When individual Nb atom on substrate-free graphene with an isolated C monovacancy (at its adsorption site) is calculated with r²SCAN+rVV10, the Bader charge on the Nb atom is 1.47 e, the Hirshfeld spin moment of Nb is 0.82 μ_B, the total magnetisation is 1 μ_B and the shortest Nb-C distance is 1.98 angstrom.